Simulation summary

Crystal; Space group; System; Method; Substitution energy E_sub [eV]
RhBaF6; R-3m; O atom occupying a F lattice site, 1 in 18; SevenNet-l3i5 (machine-learned potential); 2.1